First-principles data

Ag4OF (P2/m) by r2SCAN -> intraband plasma frequency 3.55 eV, √⟨v_F²⟩ 5.75 ×10⁵ m/s, product of electrical resistivity ρ and carrier mean free path λ 26.1 ×10⁻¹⁶ Ω m², minimum plasma frequency 2.82 eV, largest principal value of ωp 4.26 eV, ρλ along the most favorable axis 16.9 ×10⁻¹⁶ Ω m²
MgPd4Pt4 (No. 139) by r2SCAN -> intraband plasma frequency 5.54 eV, √⟨v_F²⟩ 4.11 ×10⁵ m/s, product of electrical resistivity ρ and carrier mean free path λ 7.89 ×10⁻¹⁶ Ω m², minimum plasma frequency 5.31 eV, largest principal value of ωp 5.97 eV, ρλ along the most favorable axis 7.02 ×10⁻¹⁶ Ω m²